DFT results

An O atom (bonded to 1 In, 1 Ga and 1 Zn; to 1 In, 2 Ga and 1 Zn without the defect; 3.65 Å from the defect) at an O vacancy (charge +2; the missing O was bonded to 1 In, 1 Ga and 2 Zn; nearest metals Zn at 1.8 Å, Zn at 1.8 Å, Ga at 2.7 Å, In at 3.0 Å and Zn at 3.0 Å) in InGaZnO$_4$ quenched into the amorphous state at 3 K ps⁻¹ was studied in LAK on r²SCAN geometries (remark: such values missed their lab check; a learned potential made the glass; includes a lasting rearrangement of the glass; the sign means little, as η is near 1), where its ¹⁷O quadrupolar coupling constant C_Q equals 2.81 MHz.